When an O atom (bonded to 2 In and 1 Ga at 1.85 to 2.11 Å) in amorphous phase of InGaZnO$_{4}$ (3 K/ps quench) (defect-free quenched configuration #4) is calculated with r2SCAN with semicore states (remark: such values missed their lab check; a learned potential made the glass), the C_Q(¹⁷O) is 5.08 MHz.